First-principles data

the rhombohedral C1 Sc2 Se1 (112̄0) surface (No. 160) (5.6 Å film) was studied in HSE06 hybrid DFT, where its surface energy equals 0.79 J/m2. Within HLE16, Bi replacing Sn (next to 3 S and 3 Se) in trigonal S2 Se4 Sn2 Zr1 (No. 156) (1 in 8) (remark: doubtful: the moment doesn't fit the electron count, so bands are partly filled on this k-mesh) is found to have a net spin moment of the cell of 0.558 μB and a largest spin moment on one atom of 0.062 μB. Si replacing Ga in tetragonal Al1 Ga4 Ir1 (No. 140) (1 in 16) was studied in r2SCAN meta-GGA, where its lattice constant a equals 6.402 Å, its lattice constant c equals 9.639 Å, its mean distance from the doped site to its 9 nearest neighbours equals 2.724 Å and its change in volume per atom equals -0.836 %. the L12 MgPt₃ (111) surface (11.3 Å film) was studied in HSE06 hybrid DFT, where its work function equals 4.86 eV.